First-principles data

clean (001) face of TiSi$_2$ in the C54 structure, surface Ti atom (bonded to 7 Si, and to O of the adsorbate; level with the adsorbate-free surface's top heavy atom; one of 2 alike) beside reacted H2O2 (split into OH (on Ti) and OH (on Si and Ti)), θ = 0.64 nm⁻² by r2SCAN+rVV10 (remark: the thin slab distorts; the surface is metastable, as it has a lower form; other products may be lower) → shortest Ti–Si bond length 2.56 Å, maximum bond distance r$_{max}$(Ti–Si) 2.88 Å, Ti–O bond length to the adsorbate 2.17 Å
the gas-phase dissociation RuI(CO)3⁻ → Ru(CO)3 + I⁻ by ωB97M-V//ωB97X-D3(BJ) (remark: not checked against measurements; unsure, as CCSD(T) disagrees) → fragmentation energy at 0 K 2.30 eV
a-InGaZnO$_4$ (cooling rate 3 K/ps), O atom (bonded to 1 In and 2 Ga; 3.89 Å from the defect) at an O vacancy holding one H (charge -1; as H on metal; the missing O was bonded to 1 In, 1 Ga and 2 Zn; nearest metals Zn at 1.6 Å, Zn at 1.9 Å, Ga at 2.2 Å, In at 2.6 Å and Ga at 3.0 Å) by DFT (r2SCAN) (remark: not checked against measurements; a learned potential made the glass; metals trap two of the electrons, and in HSE06 such forms are almost never as stable as charge +1; without the cell's charged background, about 0.2 eV higher per unit of positive charge; with the core hole its sign may differ) → initial-state chemical shift of the O 1s binding energy from its mean in the defect-free film -0.52 eV, O 1s binding energy shift in the initial-state approximation, relative to the same atom without the defect -0.27 eV
near-interface In_Al in an a-Al$_2$O$_3$/a-InGaZnO$_4$ stack, d = 0.8 Å from interface 1 into a-Al$_2$O$_3$, local coordination 4 × O by hybrid DFT (HSE06) (remark: one site in one model) → total spin moment in charge state 0 0.00 Bohr magnetons, shortest interatomic distance from the In atom to a bonded neighbour, O, charge state 0 2 Å, IAO atomic charge of In for the defect in charge state 0 1.31 e
GaP (gallium(III) phosphide), Zn$_{\mathrm{i}}$, charge +2, defect conc. 1E20 cm-3, w/o free-carrier scattering by r2SCAN + T-matrix and Boltzmann transport (remark: this method missed its lab check on dopants that give free carriers; the defect's scattering is probably a little low) → mode-averaged phonon-defect scattering rate at ν = 0.5 THz 0.012 ns⁻¹, mode-averaged phonon-defect scattering rate at ν = 1 THz 0.29 ns⁻¹, mode-averaged phonon-defect scattering rate at ν = 1.5 THz 3.2 ns⁻¹, mode-averaged phonon-defect scattering rate at ν = 2 THz 42 ns⁻¹, mode-averaged phonon-defect scattering rate at ν = 3 THz 76 ns⁻¹
CH$_3$C(CH$_2$)N(a) → CH$_3$C(CH)N(a) + H(a) on the Mo(111) facet by RPBE//rev-vdW-DF2 (remark: not checked against measurements) → ΔE$_r$ (each adsorbed species calculated separately) -0.61 eV
alpha-quartz SiO2 (P3221), As on O's site, in its lowest form at each charge by hybrid DFT (HSE06) (remark: not checked against measurements) → trap level E$_t$ − E$_v$ (0/-) 5.12 eV, dε(0/-1)/dP, referenced to the VBM 42 meV/GPa, pressure coefficient of the (0/-1) transition level relative to the conduction band, as depth below the CBM 63 meV/GPa
H$_2$S/ZrN(100) adsorption system with a bare substrate, coverage 0.73 per nm², reacted: split into SH (on Zr) and H (on Zr), 1 S-H bond opened by vdW-DF2 (remark: the same calculation in r2SCAN+rVV10 missed its lab check; other products may be lower) → reaction energy for chemisorption from the gas, with reaction at the surface (negative = exothermic) -2.18 eV
gas-phase ligand-exchange reaction Ni(CH$_2$CHCH$_2$)$_2$ + Zn(C$_2$H$_5$)$_2$ → Ni(CH$_2$CHCH$_2$)(C$_2$H$_5$) + Zn(CH$_2$CHCH$_2$)(C$_2$H$_5$) by transition-state theory with Eckart tunneling on r2SCAN-D4//ωB97X-D3(BJ) (remark: not checked against measurements) → log₁₀[k$_∞$(100 °C)/(cm³ molec⁻¹ s⁻¹)] -21.6, log₁₀[k$_∞$(200 °C)/(cm³ molec⁻¹ s⁻¹)] -18.8, log₁₀[k$_∞$(300 °C)/(cm³ molec⁻¹ s⁻¹)] -16.9, log₁₀[k$_∞$(400 °C)/(cm³ molec⁻¹ s⁻¹)] -15.8
gas-phase reaction Al(C2H5)2(MeCp) → Al(C2H5)2 + MeCp by a collision-limit estimate on ωB97M-V//PBE0-D3(BJ) with Lindemann falloff (remark: not checked against measurements) → log10 of the upper limit to the rate constant in s⁻¹ at 300 °C in 100 Pa of N$_2$ -10.6
a Si vacancy near the interface of SiO2 on Si0.75Ge0.25(001) strained to Si, 2.0 Å into the Si0.75Ge0.25 from interface 2, at a site bonded to 4 Si by TASK (remark: one site in one model; one charge is only metastable; the defect moves or rebonds away from this site; includes a wider rearrangement of the stack; not converged with the cell's size; the same calculation in HSE06 missed its lab check) → ε(0/-1) − E$_{VBM}$, Si$_{0.75}$Ge$_{0.25}$ 0.91 eV, ε(0/-2) − E$_{VBM}$, Si$_{0.75}$Ge$_{0.25}$ 0.98 eV, ε(-1/-2) − E$_{VBM}$, Si$_{0.75}$Ge$_{0.25}$ 1.05 eV
an isolated pair of neutral C and In atoms, lowest electronic state found, relative to the separate atoms by scalar-relativistic LDA (remark: not checked against measurements) → pair interaction energy at an interatomic distance of 1.6 Å -0.219 eV, pair interaction energy at an interatomic distance of 1.8 Å -2.583 eV, pair interaction energy at an interatomic distance of 2 Å -3.547 eV
interstitial O in a non-crystalline In-Ga-Zn mixed oxide (In:Ga:Zn = 1:4:1 by moles of metal), site optimized at q = 0 to a peroxide unit, with Ga neighbors 1.95 and 2.09 Å from one O and 1.92 and 1.96 Å from the other by hybrid DFT (HSE06) (remark: a learned potential made the glass; not checked against measurements, and a related check on crystals missed; one site in one model) → trap level E$_t$ − E$_v$ (0/2-) 1.26 eV
gas-phase reaction FeCp(SiH3)(CO)2 → FeCp(SiH3)(CO) + CO by PBE0-D3(BJ) → reactant Fe-C distance to the leaving group 1.738 Å, total Wiberg-Mayer bond order to the leaving ligand 0.96, relaxed force constant of the dissociating bond 360 N/m, Bader charge of the leaving ligand in the reactant -0.21 e, D$_e$ (frozen fragment geometries) 221 kJ mol⁻¹
interstitial hydrogen in amorphous gallium zinc oxide (Ga:Zn = 1:1), q = +1, hydroxyl with O–Ga = 1.88 Å and O–Zn = 2.00 Å, next O at 2.74 Å from H by DFT (r2SCAN) (remark: a learned potential made the glass; this method's wavenumbers just missed their lab check) → ω(O-H), harmonic stretch 3759 cm^-1, O–H bond distance 0.966 Å, Bader charge on H 0.58 e
interstitial H in a non-crystalline In-Ga-Zn mixed oxide (In:Ga:Zn = 2:2:1 by moles of metal), simulation cell of 168 atoms, sample ID 1, Fermi level at the conduction band bottom, energies vs. ½H$_2$ by HISS (remark: a learned potential made the glass; not checked against measurements) → defect formation energy at the lowest-energy site, q = +1 -0.59 eV, E$_{form}$ at the most stable site (q = -1, hydride only for q = -1) 0.49 eV
H-terminated Si(110) (apart from the reaction site), loss peak (mostly the Si-H stretch of SiH bonded to three Si) in the infrared difference spectrum (after less before, reacting groups only, field normal to the surface, 20 cm-1 line width) of the step AsH3(g) → AsH2* + H* (at two bonded surface atoms (bare Si and bare Si)), 1.3 nm² supercell by r2SCAN+rVV10 (remark: the product may have lower forms) → ω$_{harm}$ 2140 cm^-1
the fcc Ir(111) / 15 atomic planes of N-terminated rock-salt TiN(111) / fcc Ir(111) junction, listed from the bottom up, matched at 16:13:16 surface cells, strained by up to 0.5%, each crystal's close-packed rows turned from the last one's by 14° then 14°, the two leads twinned by DFT (r2SCAN) (remark: an idealized interface; a lower structure may exist) → interlayer distance from the TiN to the overlying Ir 1.87 Å, minimum N-Ir distance at the interface between the TiN and the upper Ir 1.99 Å, minimum Ti-Ir distance at the interface between the TiN and the upper Ir 2.94 Å
lone vanadium adatom on suspended monolayer 1H-WSe$_2$ with a tungsten monovacancy, as adsorbed, incident from above by r2SCAN+rVV10 (remark: this method missed its lab check) → vertical displacement from the sheet midplane, upward positive 2.42 Å
SiI$_3$N(C(CH$_3$)(NCH$_3$))(CH$_3$)* → Me-amd* + SiI$_3$* on the Si-terminated CoSi$_2$(111) surface, Me-amd: N,N'-dimethylacetamidinate by rev-vdW-DF2 (remark: not checked against measurements; a lower, chelated state may have been missed) → ΔE$_r$ (each adsorbed species calculated separately) -1.61 eV
AlCl3 adsorbed on bare rutile GeO2(110), coverage 0.93 per nm², intact by rev-vdW-DF2//r2SCAN+rVV10 (remark: not checked against measurements; depends on the slab's thickness; counts from the monomer, though the vapour can be largely dimers) → energy of adsorption, negative when adsorption is favorable -2.29 eV
reaction CH$_3$CHCH$_2$(a) → CH$_3$CHCH(a) + H(a) on δ-Ni$_2$Si(100), Ni termination, b < a < c axis convention by harmonic transition-state theory on RPBE//rev-vdW-DF2 → log10 of the rate constant of the forward reaction in s⁻¹ at 200 °C 2.9, log10 of the rate constant of the forward reaction in s⁻¹ at 300 °C 4.6, log10 of the rate constant of the forward reaction in s⁻¹ at 400 °C 5.9, log10 k$_b$ (s⁻¹ per site, unit coverages) at 300 °C 8.3, common logarithm of the reaction probability per molecule striking the surface from the gas at 300 °C -7.4
AlCl2F(ads) on CoAl(110) with Al/Co termination by r2SCAN+rVV10//rev-vdW-DF2 (remark: the same calculation in rev-vdW-DF2 missed its lab check; some starts fell apart, so it may be short-lived; the slab's lower magnetic state isn't used) → E$_{ad}$ (negative = bound) -2.28 eV, reaction energy to form it from solid aluminum and gaseous HCl, HF and H$_2$ -5.64 eV
unsupported 5-cation-layer (111) slab cleaved from ferroelectric o-Hf$_{0.5}$Zr$_{0.5}$O$_2$ (Pca21), c is the polar axis, cation planes alternate between Hf and Zr, added ion pairs (H⁺ on the negative surface, OH⁻ on the positive), 3 per 1×2 cell of 91 Å² by one-shot HSE06 on r2SCAN+rVV10 orbitals and geometries (remark: this method missed its lab check; sensitive to the arrangement of H; the k-mesh can miss a band edge) → ionisation potential from the bulk valence band maximum at the positively polarised face 7.35 eV, ionisation potential from the bulk valence band maximum at the negatively polarised face 6.56 eV